{"compound": "Al4N3P", "space_group": "P-43m, no. 215", "system": "pressurized to 12 GPa", "method": "revPBE0", "remark": "doubtful", "calculated Eg [eV]": 1.19}
{"compound": "InB3As2Sb2", "space_group": "C2, no. 5", "method": "r²SCAN", "remark": "doubtful: the gap is so narrow that the bands may be inverted", "harmonic average of the effective mass of holes over crystal directions [mₑ]": 0.150}